{"formula": "InAlB₂N₄", "sg": "R3m", "xc": "PET-OMAD-S (machine-learned potential)", "shear modulus (Hill average) [GPa]": 63.72, "Young's modulus (Hill average) [GPa]": 174.0, "elastic constant C11 [GPa]": 264.0, "elastic constant C12 [GPa]": 214.7, "elastic constant C13 [GPa]": 106.5, "elastic constant C33 [GPa]": 600.7}
{"formula": "InGaN₂", "sg": "P3m1", "case": "(0001) biaxial strain, ε = +2%", "xc": "SevenNet-l3i5 (machine-learned potential)", "energy relative to the unstrained cell [meV/atom]": 9.396, "mean in-plane stress, positive in tension [GPa]": 5.241}